Calculations on the first transition state for Si-Ge bond cleavage by F⁻ in the SiGe cluster model Si(GeH3)(OH)F-GeH3 in water (3 further explicit waters, etchant at 1 mol/L, associative path; at this point: Si-F forms) with ωB97M-V/SMD//B3LYP-D4 yield a Wiberg bond order between the central Si and the leaving Ge of 0.91, an intrinsic atomic orbital partial charge on the central silicon atom of 1.21 e, an IAO charge on the leaving Ge of 0.17 e and a Wiberg bond order of the Si–F bond being formed of 0.17.
With ωB97M-V/SMD//B3LYP-D4, we obtain for the second transition state in the aqueous oxidation of the Si-Ge bond of SiH(OH)2-GeH3 (a cluster model of SiGe) by H2O2 with HF (3 further explicit waters, etchant at 1 mol/L, its parts already together, multistep oxidation; at this point: H transfer) a Wiberg bond order between the central Si and the leaving Ge of 0.86, an intrinsic atomic orbital partial charge on the central silicon atom of 1.29 e and an IAO charge on the leaving Ge of 0.11 e.
With ωB97M-V/SMD//B3LYP-D4, we obtain for the first transition state in the aqueous oxidation of the Si-Ge bond of SiH(GeH3)(OH)-GeH3 (a cluster model of SiGe) by H2O2 with NH3 (3 further explicit waters, etchant at 1 mol/L, its parts already together, multistep oxidation; at this point: Si-O forms and H transfer) a Wiberg bond order between the central Si and the leaving Ge of 0.95, an intrinsic atomic orbital partial charge on the central silicon atom of 0.78 e, an IAO charge on the leaving Ge of 0.18 e and a Wiberg bond order of the Si–O bond being formed of 0.11.
Calculations on the intermediate in the aqueous oxidation of the Si-Ge bond of Si(GeH3)(OH)F-GeH3 (a cluster model of SiGe) by H2O2 (3 further explicit waters, etchant at 1 mol/L, multistep oxidation; at this point: adduct) with ωB97M-V/SMD//B3LYP-D4 yield a Wiberg bond order between the central Si and the leaving Ge of 0.86, an intrinsic atomic orbital partial charge on the central silicon atom of 1.22 e and an IAO charge on the leaving Ge of 0.13 e.
Calculations on the first intermediate in the aqueous cleavage of the Si-Ge bond of SiH(GeH3)2-GeH3 (a cluster model of SiGe) by HF2⁻ with NH4⁺ (3 further explicit waters, etchant at 1 mol/L, its parts already together, associative path; at this point: adduct) with ωB97M-V/SMD//B3LYP-D4 yield a Wiberg bond order between the central Si and the leaving Ge of 0.74, an intrinsic atomic orbital partial charge on the central silicon atom of 0.48 e, an IAO charge on the leaving Ge of 0.00 e and a Si-F Wiberg bond order (new bond) of 0.30.
With ωB97M-V/SMD//B3LYP-D4, we obtain for the third transition state in the aqueous oxidation of the Si-Ge bond of Si(OH)3-Ge(GeH3)3 (a cluster model of SiGe) by peracetic acid (3 further explicit waters, etchant at 1 mol/L, multistep oxidation; at this point: Ge-O forms, Si-Ge breaks, O-O breaks and H transfer) a Wiberg bond order between the central Si and the leaving Ge of 0.67, an intrinsic atomic orbital partial charge on the central silicon atom of 1.63 e and an IAO charge on the leaving Ge of -0.18 e.